Calculated properties

At the DFT (PBEsol) level, Y6CoBiSb (space group P-6) shows a density of states within about 0.4 eV of the Fermi energy of 1.167 states/eV per atom and a ΔE_mix vs. P6̄2m Y₆CoBi₂ and P6̄2m Y₆CoSb₂ of -0.255 meV atom⁻¹.
According to r2SCAN meta-GGA, a molybdenum-on-vanadium substitution in orthorhombic VPtGa (space group #63) (substitution level 1/8) has a density of states within about 0.4 eV of the Fermi energy of 0.615 states/eV per atom, a total spin magnetic moment of the cell of 0.061 Bohr magnetons, a largest atomic spin magnetic moment of 2.204 Bohr magnetons and a spin polarisation in the vicinity of the Fermi level of 1.02 %.
According to AM05, neutral palladium on the scandium site in cubic MgScPdNi (space group #216) (supercell size: 32 atoms) has a density of states within about 0.4 eV of the Fermi energy of 0.578 states/eV per atom.
At the DFT (PBEsol) level, a neutral S vacancy in Sc2TeS (space group R3m) (28-atom cell) shows a density of states within about 0.4 eV of the Fermi energy of 0.473 states/eV per atom.
At the DFT (PBEsol) level, a tin-on-aluminum substitution (site 2 of 3) in orthorhombic Sr₂AuAg₃Al₄ (space group #21) (substitution level 1/12) shows a density of states within about 0.4 eV of the Fermi energy of 0.456 states/eV per atom.
According to r2SCAN-L, orthorhombic NbVO₄ (space group #63) has a density of states within about 0.4 eV of the Fermi energy of 0.429 states/eV per atom, a spin polarisation in the vicinity of the Fermi level of 99.84 % and a largest atomic spin magnetic moment of 1.808 Bohr magnetons.
At the DFT-LDA level, a neutral Sb interstitial in In5GaAs2Sb4 (space group Pm) (24-atom cell) shows a density of states within about 0.4 eV of the Fermi energy of 0.442 states/eV per atom.
At the HISS level, a carbon-on-cobalt substitution (site 2 of 5) in hexagonal FeCo₉ (space group #187) (C doping level: 11.1%) shows a density of states within about 0.4 eV of the Fermi energy of 0.220 states/eV per atom, a spin polarisation in the vicinity of the Fermi level of -9.46 %, a total spin magnetic moment of the cell of 18.35 Bohr magnetons and a largest atomic spin magnetic moment of 3.355 Bohr magnetons.
According to r2SCAN meta-GGA, a manganese-on-chromium substitution in cubic Cr₂Rh (space group #227) (substitution level 1/16) has a density of states within about 0.4 eV of the Fermi energy of 0.835 states/eV per atom.
According to vdW-DF3-opt1, orthorhombic MoPd₅CuAg (space group #42) has a density of states within about 0.4 eV of the Fermi energy of 0.774 states/eV per atom.
According to r2SCAN meta-GGA, a neutral interstitial hydrogen atom in rock-salt lanthanum monosulfide (space group #225) (supercell size: 32 atoms) has a density of states within about 0.4 eV of the Fermi energy of 0.514 states/eV per atom.
According to DFT (PBEsol), Ag4Ga3 (space group Cm) has a density of states within about 0.4 eV of the Fermi energy of 0.291 states/eV per atom.